DFT results

| Compound | Symmetry | Case | Method | Result |
|---|---|---|---|---|
| (100) tetragonal ErPdAsP surface | P4/nmm, no. 129 | 3.9 Å thick | PBEsol | mean nearest-neighbour (NN) spacing 2.485 Å; separation of the film's two opposite outermost atomic planes 2.643 Å; shortest interatomic distance 2.279 Å |
| (11-20) rhombohedral RbBrF2 surface | R-3m, no. 166 | 9.1 Å thick | HSE06 | mean nearest-neighbour (NN) spacing 2.158 Å; separation of the film's two opposite outermost atomic planes 6.834 Å; shortest interatomic distance 1.956 Å |
| CaSn2 | - | film with its surfaces parallel to the (10-10) planes, approx. thickness 12 Å, Ge instead of the outermost Sn | PBEsol | mean nearest-neighbour (NN) spacing 2.879 Å; vertical distance between the top and bottom atoms 10.57 Å; first-neighbor distance from a substitutional site to the film's host atoms 2.588 Å |
| Pt3Ag2 | P-3m1 | (10-10) surface, 9.5 Å film | r2SCAN | mean nearest-neighbour (NN) spacing 2.699 Å; separation of the film's two opposite outermost atomic planes 8.621 Å; shortest interatomic distance 2.601 Å |
| HfAu2Zn | - | film with its surfaces parallel to the (110) planes, approx. thickness 9 Å, Zr instead of the outermost Hf | PBEsol | mean nearest-neighbour (NN) spacing 2.757 Å; vertical distance between the top and bottom atoms 7.278 Å; first-neighbor distance from a substitutional site to the film's host atoms 2.793 Å |
| (11-20) trigonal RuNi surface | P3m1, no. 156 | 3.9 Å thick | r2SCAN | mean nearest-neighbour (NN) spacing 2.381 Å; separation of the film's two opposite outermost atomic planes 2.486 Å; shortest interatomic distance 2.270 Å |
| (100) tetragonal Pd7CuAs2 surface | I4/mmm, no. 139 | 4.0 Å thick | r2SCAN | mean nearest-neighbour (NN) spacing 2.467 Å; separation of the film's two opposite outermost atomic planes 2.782 Å; shortest interatomic distance 2.429 Å |
| MgSc3Ir2 | - | film with its surfaces parallel to the (110) planes, roughly 9 angstroms thick, using the ordered phase's crystallographic axes, outermost iridium atoms replaced by platinum | PBEsol | mean nearest-neighbour (NN) spacing 2.740 Å; vertical distance between the top and bottom atoms 7.033 Å; first-neighbor distance from a substitutional site to the film's host atoms 2.644 Å |